Q: What does HSE06 on r2SCAN geometries give for an In atom (bonded to 6 O at 2.04 to 2.53 Å) in amorphous oxide with a metal composition of In:Ga:Zn = 10:1:1 (quenched sample no. 5, free of defects) (remark: such values missed their lab check, which had only other elements; a learned potential made the glass)?
A: The quadrupole coupling C_Q of ¹¹⁵In is -331 MHz.